## MgCdZnS$_{3}$ (P6$_{3}$mc)
r2SCAN+SOC results
hole effective mass (harmonic mean over directions): 0.641 m₀

## Ge2TeS3 (C2)
PBEsol results
remark: doubtful
hole effective mass (harmonic mean over directions): 1.125 m₀

## Bi$_{5}$SbS$_{2}$Te$_{7}$ (Cm)
vdW-DF2 results
hole effective mass (harmonic mean over directions): 0.309 m₀

## Zn$_{3}$Cd$_{3}$S$_{4}$Se$_{2}$ (P1)
mTASK results
hole effective mass (harmonic mean over directions): 0.464 m₀

## Ag2CuTaTe4 (No. 111)
r2SCAN results
hole effective mass (harmonic mean over directions): 0.594 m₀
G$_{VRH}$: 13.56 GPa
Hill-averaged Young's modulus: 34.20 GPa
C11: 44.61 GPa
C12: 11.56 GPa
C13: 13.45 GPa

## TlNbOBr$_{4}$ (C2), two-dimensional (2D) nanosheet, 1 layer
optB88-vdW results
hole effective mass (harmonic mean over directions): 0.621 m₀

## Mg$_{3}$ZnBi$_{2}$Sb$_{2}$N$_{8}$ (P1)
PBEsol results
remark: doubtful
hole effective mass (harmonic mean over directions): 0.945 m₀

## BeZnTe$_{2}$ (Cm)
SCAN+rVV10 results
hole effective mass (harmonic mean over directions): 0.281 m₀

## Rb2PdBr4Cl2 (I4/mmm)
PBEsol results
remark: doubtful
hole effective mass (harmonic mean over directions): 0.941 m₀

## Hg$_{3}$Mg$_{6}$Se$_{4}$S$_{2}$Te$_{3}$ (Cm)
PBEsol results
hole effective mass (harmonic mean over directions): 0.147 m₀
mixing enthalpy with respect to P3m1 HgMg$_{2}$Se$_{2}$Te and P3m1 HgMg$_{2}$S$_{2}$Te: -0.170 meV per atom

## Cd2Al3InO8 (R-3m)
SCAN+rVV10 results
hole effective mass (harmonic mean over directions): 1.725 m₀
mixing enthalpy with respect to Fd-3m CdIn$_{2}$O$_{4}$ and Fd-3m CdAl$_{2}$O$_{4}$: 17.87 meV per atom

## AgAl$_{2}$In$_{3}$Se$_{8}$ (P-4)
r2SCAN results
hole effective mass (harmonic mean over directions): 0.952 m₀
G$_{VRH}$: 16.66 GPa
Hill-averaged Young's modulus: 42.83 GPa
mixing enthalpy with respect to P-42m AgIn$_{5}$Se$_{8}$ and P-42m AgAl$_{5}$Se$_{8}$: -3.836 meV per atom
ν$_{H}$: 0.286
longitudinal sound velocity v$_{l}$ (polycrystalline): 3.351 km/s